First-principles data

Calculations on Mn₂Fe₂Co₃ (Imm2) with DFT-PBEsol (remark: doubtful) yield a mean atomic volume of 10.3 A^3/atom.

With DFT-r2SCAN, we obtain for RaCd2P2 (I4/mmm) a harmonic mean of the directional hole effective masses of 0.205 m₀.

With DFT-r2SCAN, we obtain for Sb substituting for Se (site 2 of 3) in TiMo3S5Se3 (Cm) (1 in 6) an electronic density of states near the Fermi level (within about 0.4 eV) of 0.485 states/eV per atom.

Calculations on the neutral Ta vacancy (Vac_Ta) in TaNb₃V₂C₃ (P3m1) (36-atom cell, μ_i = μ_i(pure element)) with r2SCAN+rVV10+SOC (remark: doubtful: it includes the strain energy of another functional's geometry) yield a formation enthalpy of 5.11 eV.

With DFT-r2SCAN, we obtain for a Mg substitutional on In (Mg_In) (site 1 of 2) in In₃AlAs₄ (Amm2) (1 out of 12) a length of lattice vector a of 4.225 Å, a lattice parameter b of 8.478 Å, a lattice parameter c of 11.99 Å, an average of the 4 shortest interatomic distances from the doping site of 2.588 Å and a relative change in mean atomic volume of -0.514 %.

With DFT-PBEsol, we obtain for a Lu substitutional on Bi (Lu_Bi) in La₂BiO₂ (I4/mmm) (1 out of 5) (remark: doubtful: a missing or small moment may come from starting with too little spin, or none) an electronic density of states near the Fermi level (within about 0.4 eV) of 0.220 states/eV per atom.

Calculations on a Fe substitutional on Si (Fe_Si) in chalcopyrite CdSiAs₂ (10% Fe substitution) with DFT-r2SCAN yield a length of lattice vector a of 5.909 Å, a lattice parameter c of 11.00 Å, an average of the 4 shortest interatomic distances from the doping site of 2.383 Å and a relative change in mean atomic volume of 0.209 %.

Calculations on the neutral Zr vacancy (V_Zr) (next to 4 S and 2 Se) in a sheet of Zr₃S₂Se₄ (27-atom cell, μ_i = μ_i(pure element)) with DFT-PBEsol yield a formation enthalpy of 6.28 eV.

With DFT-r2SCAN, we obtain for GaAl₃P₃As (Amm2) a length of lattice vector a of 3.904 Å, a lattice parameter b of 7.807 Å and a lattice parameter c of 11.03 Å.

Calculations on the neutral Cl vacancy (V_Cl) in Zr₂Br₅Cl (Amm2) (32-atom cell, μ_i = μ_i(pure element)) with PET-MAD-S 1.6+D3(BJ) (machine-learned potential) yield a formation enthalpy of 4.34 eV.

With r2SCAN+rVV10, we obtain for the Cu₂GeSSe₂(100) surface (Cmc2₁) (11.5 Å thick) a γ_surf of 0.35 J/m2.

Calculations on the NaZrS₂(11-20) surface (R-3m) (3.6 Å thick) with PET-OMat-S (machine-learned potential) yield a γ_surf of 0.59 J/m2.

With LAK, we obtain for Te substituting for P in rock-salt YP (Fm-3m) (1 in 16) an electronic density of states near the Fermi level (within about 0.4 eV) of 0.108 states/eV per atom.

With DFT-r2SCAN, we obtain for MgSc₃In (Cmcm) an E_f of -0.29 eV atom⁻¹.

Calculations on a P substitutional on S (P_S) (site 1 of 2) in Cd₅S₃Se₂ (Cm) (1 out of 9) with MS-B86bl (remark: doubtful) yield a cell spin magnetic moment of 0.455 μ_B and a maximum local spin moment of 0.086 μ_B.

Calculations on the neutral Pt vacancy (V_Pt) in Y₄PtAu₃ (Pmm2) (supercell of 32 atoms) with DFT-PBEsol yield an electronic density of states near the Fermi level (within about 0.4 eV) of 0.705 states/eV per atom.

With r2SCAN+rVV10, we obtain for an Al substitutional on Ge (Al_Ge) in La₂Ni₂GeAs (P-6m2) (1 out of 4) an electronic density of states near the Fermi level (within about 0.4 eV) of 0.678 states/eV per atom.

With DFT-r2SCAN, we obtain for a neutral Ni-on-Ge antisite (Ni_Ge) (6-fold site) in Y₃Ni₇Ge₄ (C2/m) (supercell of 28 atoms) an electronic density of states near the Fermi level (within about 0.4 eV) of 0.683 states/eV per atom.

With DFT-r2SCAN, we obtain for the InGaAl₃Sb₅(010) surface (Imm2) (6.6 Å thick) a calculated band gap of 0.21 eV.

With r2SCAN+rVV10, we obtain for a Ga substitutional on In (Ga_In) (site 4 of 4) in In₂BAs₃ (P3m1) (1 out of 16) a substitution energy E_sub of -0.43 eV.

With TM, we obtain for a neutral As vacancy (site 2 of 4) in In5Ga2P3As4 (Cm) (42-atom cell, from the pure elements) (remark: doubtful: it includes the strain energy of another functional's geometry) a formation enthalpy of 2.20 eV.

Calculations on an O substitutional on N (O_N) (next to 1 Al and 3 Ga) in Ga₃AlN₄ (Pmm2) (1 out of 16) with DFT-HSE06 (remark: doubtful) yield a cell spin magnetic moment of 0.000 μ_B and a maximum local spin moment of 0.000 μ_B.

Calculations on La6Ru6ZnCd2 (Immm) with PET-OMat-S (machine-learned potential) yield a mean atomic volume of 23.1 A^3/atom.

With PET-OMat-S (machine-learned potential), we obtain for a Cd substitutional on Mg (Cd_Mg) in Mg₂Cu₃P (P6₃/mmc) (1 out of 12) a substitution energy E_sub of 0.59 eV.